DFT results

[r2SCAN+rVV10] Rb6OsP4 (P63mc): principal EFG component V_zz at the Os site = -1.20 ×10²¹ V/m², EFG asymmetry parameter η at the Os site = 0.40, magnitude of C_Q(Os) = 25.0 MHz, max. NQR freq. (Os) = 12.8 MHz
[r2SCAN+rVV10] Nb3Ir2Se10 (P-1): principal EFG component V_zz at the Ir site = 15.9 ×10²¹ V/m², EFG asymmetry parameter η at the Ir site = 0.40, magnitude of C_Q(Ir) = 313 MHz, max. NQR freq. (Ir) = 161 MHz
[r²SCAN] IrMnRh6 (P4/mmm): principal EFG component V_zz at the Ir site = 5.34 ×10²¹ V/m², EFG asymmetry parameter η at the Ir site = 0.28
[r2SCAN+rVV10] Ac4Ir2Se (R-3m): principal EFG component V_zz at the Ir site = -2.77 ×10²¹ V/m², EFG asymmetry parameter η at the Ir site = 0.00, magnitude of C_Q(Ir) = 54.6 MHz, max. NQR freq. (Ir) = 27.3 MHz
[r²SCAN] Pt2CuGe (Cmcm): principal EFG component V_zz at the Pt site = -19.4 ×10²¹ V/m², EFG asymmetry parameter η at the Pt site = 0.35
[r2SCAN+rVV10] β-Ag2HgI4: principal EFG component V_zz at the Hg site = -2.13 ×10²¹ V/m², EFG asymmetry parameter η at the Hg site = 0.00, magnitude of C_Q(Hg) = 20.0 MHz, max. NQR freq. (Hg) = 9.98 MHz
[r2SCAN+rVV10] C3H9HgI3S (P21/c): principal EFG component V_zz at the Hg site = 34.3 ×10²¹ V/m², EFG asymmetry parameter η at the Hg site = 0.36, magnitude of C_Q(Hg) = 321 MHz, max. NQR freq. (Hg) = 164 MHz
[r²SCAN] AuIr2Zn4 (Cmmm): principal EFG component V_zz at the Ir site = -17.3 ×10²¹ V/m², EFG asymmetry parameter η at the Ir site = 0.06, magnitude of C_Q(Ir) = 341 MHz, max. NQR freq. (Ir) = 170 MHz, principal EFG component V_zz at the Au site = 34.2 ×10²¹ V/m², EFG asymmetry parameter η at the Au site = 0.06
[r2SCAN+U] HgFePuO6 (P-31c): principal EFG component V_zz at the Hg site = -1.65 ×10²¹ V/m², EFG asymmetry parameter η at the Hg site = 0.00, magnitude of C_Q(Hg) = 15.4 MHz, max. NQR freq. (Hg) = 7.70 MHz
[r²SCAN] AuGaMg2 (P21/m): principal EFG component V_zz at the Au site = 18.5 ×10²¹ V/m², EFG asymmetry parameter η at the Au site = 0.23, magnitude of C_Q(Au) = 245 MHz, max. NQR freq. (Au) = 124 MHz
[r2SCAN+rVV10] Ba2Cu2Mg (R-3m): principal EFG component V_zz at the Ba site = 1.05 ×10²¹ V/m², magnitude of C_Q(Ba) = 5.97 MHz, max. NQR freq. (Ba) = 2.98 MHz, principal EFG component V_zz at the Mg site = 2.76 ×10²¹ V/m²
[r²SCAN] IrRh3Zn (C2/m): principal EFG component V_zz at the Ir site = -5.84 ×10²¹ V/m², EFG asymmetry parameter η at the Ir site = 0.54, magnitude of C_Q(Ir) = 115 MHz, max. NQR freq. (Ir) = 60.4 MHz
[r²SCAN] MnPt4Zn3 (I4/mmm): principal EFG component V_zz at the Pt site = 18.0 ×10²¹ V/m², EFG asymmetry parameter η at the Pt site = 0.28
[r²SCAN] AuGa2Hf (P4/mmm): principal EFG component V_zz at the Hf site = 2.84 ×10²¹ V/m², magnitude of C_Q(Hf) = 232 MHz, max. NQR freq. (Hf) = 49.6 MHz, principal EFG component V_zz at the Au site = 18.4 ×10²¹ V/m², EFG asymmetry parameter η at the Au site = 0.00
[r²SCAN] AgIrO3 (P-1): principal EFG component V_zz at the Ir site = -5.23 ×10²¹ V/m², EFG asymmetry parameter η at the Ir site = 0.08, magnitude of C_Q(Ir) = 103 MHz, max. NQR freq. (Ir) = 51.6 MHz
[r2SCAN+U] Fe3IrO12Sr4 (P4/m): principal EFG component V_zz at the Ir site = -3.08 ×10²¹ V/m², EFG asymmetry parameter η at the Ir site = 0.00
[r²SCAN] AcAlO6Os (P312): principal EFG component V_zz at the Os site = -24.2 ×10²¹ V/m², EFG asymmetry parameter η at the Os site = 0.20, magnitude of C_Q(Os) = 504 MHz, max. NQR freq. (Os) = 253 MHz
[r²SCAN] Ga9Pt2Tb3 (Immm): principal EFG component V_zz at the Pt site = -1.02 ×10²¹ V/m², EFG asymmetry parameter η at the Pt site = 0.43
[r²SCAN] GaIr2Zr2 (C2/c): principal EFG component V_zz at the Ir site = 32.7 ×10²¹ V/m², EFG asymmetry parameter η at the Ir site = 0.88
[r²SCAN] Ca2Ni3IrAs4 (P-4m2): principal EFG component V_zz at the Ir site = -12.0 ×10²¹ V/m², EFG asymmetry parameter η at the Ir site = 0.00
[r2SCAN+rVV10] Br8Ca3Hg (R-3m): principal EFG component V_zz at the Hg site = 2.56 ×10²¹ V/m², EFG asymmetry parameter η at the Hg site = 0.00
[r²SCAN] Ga3Ir2RhZr3 (P-62m): principal EFG component V_zz at the Ir site = 41.1 ×10²¹ V/m², EFG asymmetry parameter η at the Ir site = 0.00, magnitude of C_Q(Ir) = 810 MHz, max. NQR freq. (Ir) = 405 MHz
[r2SCAN+rVV10] AuCaTe3Y (Pnma): principal EFG component V_zz at the Au site = 6.68 ×10²¹ V/m², EFG asymmetry parameter η at the Au site = 0.54, magnitude of C_Q(Au) = 88.4 MHz, max. NQR freq. (Au) = 46.3 MHz
[r²SCAN] BiIn2La5 (I4/mcm): principal EFG component V_zz at the In site = -9.25 ×10²¹ V/m², EFG asymmetry parameter η at the In site = 0.67, magnitude of C_Q(In) = 173 MHz, max. NQR freq. (In) = 27.7 MHz, principal EFG component V_zz at the Bi site = -17.8 ×10²¹ V/m², EFG asymmetry parameter η at the Bi site = 0.00
[r²SCAN] AcGe2PaPt2 (P-3m1): principal EFG component V_zz at the Pt site = 38.1 ×10²¹ V/m², EFG asymmetry parameter η at the Pt site = 0.00, principal EFG component V_zz at the Ge site = 0.18 ×10²¹ V/m²
[r²SCAN] AuZn2Zr2 (P4/mbm): principal EFG component V_zz at the Au site = 16.0 ×10²¹ V/m², EFG asymmetry parameter η at the Au site = 0.00
[r²SCAN] Gd2IrLiO6 (P21/c): principal EFG component V_zz at the Ir site = 22.7 ×10²¹ V/m², EFG asymmetry parameter η at the Ir site = 0.33, magnitude of C_Q(Ir) = 448 MHz, max. NQR freq. (Ir) = 228 MHz
[r²SCAN] LaPt4Si12 (Im-3): principal EFG component V_zz at the Pt site = 7.98 ×10²¹ V/m², EFG asymmetry parameter η at the Pt site = 0.00
[r²SCAN] Au2GaMg8 (C2/m): principal EFG component V_zz at the Au site = 5.87 ×10²¹ V/m², EFG asymmetry parameter η at the Au site = 0.61, magnitude of C_Q(Au) = 77.6 MHz, max. NQR freq. (Au) = 41.2 MHz
[r²SCAN] Ge2IrMg8 (C2/m): principal EFG component V_zz at the Ir site = 14.0 ×10²¹ V/m², EFG asymmetry parameter η at the Ir site = 0.69, magnitude of C_Q(Ir) = 275 MHz, max. NQR freq. (Ir) = 148 MHz, EFG asymmetry parameter η at the Ge site = 0.41
[r²SCAN] Au2GaZn8 (C2/m): principal EFG component V_zz at the Au site = -9.88 ×10²¹ V/m², EFG asymmetry parameter η at the Au site = 0.39, magnitude of C_Q(Au) = 131 MHz, max. NQR freq. (Au) = 67.0 MHz
[r²SCAN] PtRh2Zn3 (P4/mmm): principal EFG component V_zz at the Pt site = -5.28 ×10²¹ V/m², EFG asymmetry parameter η at the Pt site = 0.00